First-principles data

ωB97M-V without VV10//ωB97X-D3(BJ) predicts that gaseous Te(SiMe3)Cl (name: chloro(trimethylsilyl)tellurium) has a permanent dipole moment (PDM) of 3.18 D. PBE0-D3(BJ) gives gaseous TiF4 a dipole moment of the molecule, μ of 0.00 D, an E_HOMO of -12.50 eV, a theoretical HOMO–LUMO gap of 9.49 eV, a ZPE of 25.0 kJ/mol, a standard molar entropy S°_m(298 K) of 307 J/(mol K) and an ω of the strongest IR band (harmonic) of 805 cm⁻¹. scalar-relativistic r2SCAN gives a pair of neutral Cl and Ag atoms in vacuum (lowest state found, positive when the dipole vector (− to +) points toward Ag) a dipole moment at a separation of 1.2 Å of 2.03 D, a dipole moment at a separation of 1.3 Å of 2.36 D, a dipole moment at a separation of 1.4 Å of 2.67 D, a dipole moment at a separation of 1.5 Å of 2.97 D, a dipole moment at a separation of 1.6 Å of 3.28 D and a dipole moment at a separation of 1.8 Å of 3.88 D. scalar-relativistic r2SCAN gives a pair of neutral Ca and Ba atoms in vacuum (lowest state found, positive when the dipole vector (− to +) points toward Ba) a dipole moment at a separation of 1.3 Å of 0.04 D, a dipole moment at a separation of 1.4 Å of 0.53 D, a dipole moment at a separation of 1.5 Å of 0.44 D, a dipole moment at a separation of 1.6 Å of 0.42 D, a dipole moment at a separation of 1.8 Å of -0.43 D and a dipole moment at a separation of 2 Å of 0.41 D. ωB97M-V without VV10//ωB97X-D3(BJ) gives gaseous Zr(NH2)(NMe2) (name: amido(dimethylamido)zirconium) (remark: a ground state's spin is unsure; spin-contaminated) a permanent dipole moment (PDM) of 0.96 D. ωB97X-D3(BJ) gives gaseous Si(CH3)3(OCHO) an electric dipole magnitude of 2.05 D. scalar-relativistic r2SCAN predicts that a pair of neutral He and Ni atoms in vacuum (lowest state found, positive when the dipole vector (− to +) points toward Ni) has a dipole moment at a separation of 0.25 Å of 1.38 D, a dipole moment at a separation of 0.3 Å of 1.54 D, a dipole moment at a separation of 0.35 Å of 1.71 D, a dipole moment at a separation of 0.4 Å of 1.87 D, a dipole moment at a separation of 0.45 Å of 2.00 D and a dipole moment at a separation of 0.5 Å of 2.08 D. ωB97M-V without VV10//ωB97X-D3(BJ) gives gaseous SnMe(vinyl) (name: methyl(vinyl)tin) a permanent dipole moment (PDM) of 0.33 D. scalar-relativistic r2SCAN predicts that a pair of neutral He and Ag atoms in vacuum (lowest state found, positive when the dipole vector (− to +) points toward Ag) has a dipole moment at a separation of 2.2 Å of -1.16 D, a dipole moment at a separation of 2.4 Å of -0.87 D, a dipole moment at a separation of 2.6 Å of -0.64 D and a dipole moment at a separation of 2.8 Å of -0.46 D. PBE0-D3(BJ) gives gaseous GaCl2(NSi2H6) (NSi2H6: disilylamido) a dipole moment of the molecule, μ of 1.34 D, an E_HOMO of -8.14 eV, a theoretical HOMO–LUMO gap of 6.51 eV, a ZPE of 156.0 kJ/mol, a standard molar entropy S°_m(298 K) of 436 J/(mol K) and an ω of the strongest IR band (harmonic) of 926 cm⁻¹. rev-vdW-DF2 gives gaseous Ga(thf)Cl3 (from the crystal with space group P21/m, 2 formula units per primitive cell) a magnitude of the molecular dipole of 6.92 D, a lowest harmonic vibrational wavenumber of 33 cm⁻¹, a mean r(Ga–Cl) of 2.156 Å and a mean r(Ga–O) of 2.027 Å. scalar-relativistic r2SCAN predicts that a pair of neutral He and V atoms in vacuum (lowest state found, positive when the dipole vector (− to +) points toward V) has a dipole moment at a separation of 0.25 Å of 0.07 D, a dipole moment at a separation of 0.3 Å of 0.12 D, a dipole moment at a separation of 0.35 Å of 0.24 D, a dipole moment at a separation of 0.4 Å of 0.42 D, a dipole moment at a separation of 0.45 Å of 0.63 D and a dipole moment at a separation of 0.5 Å of 1.69 D. PBE0-D3(BJ) predicts that gaseous In(NHtBu)3 has a dipole moment of the molecule, μ of 0.40 D, an E_HOMO of -6.02 eV, a theoretical HOMO–LUMO gap of 5.40 eV, a ZPE of 1083.5 kJ/mol, a standard molar entropy S°_m(298 K) of 660 J/(mol K) and an ω of the strongest IR band (harmonic) of 1257 cm⁻¹. PBE0-D3(BJ) predicts that gaseous HfCl3(OSiH3) has a dipole moment of the molecule, μ of 1.93 D, an E_HOMO of -9.39 eV, a theoretical HOMO–LUMO gap of 7.87 eV, a ZPE of 85.8 kJ/mol, a standard molar entropy S°_m(298 K) of 433 J/(mol K) and an ω of the strongest IR band (harmonic) of 953 cm⁻¹. PBE0-D3(BJ) gives gaseous HfI (remark: spin-orbit coupling is treated only roughly) a dipole moment of the molecule, μ of 1.34 D, an E_HOMO of -5.18 eV, a theoretical HOMO–LUMO gap of 2.86 eV, a ZPE of 1.1 kJ/mol, a standard molar entropy S°_m(298 K) of 277 J/(mol K) and an ω of the strongest IR band (harmonic) of 188 cm⁻¹. ωB97X-D3(BJ) gives gaseous Mo(SiH3O)(OH)I2 an electric dipole magnitude of 1.49 D.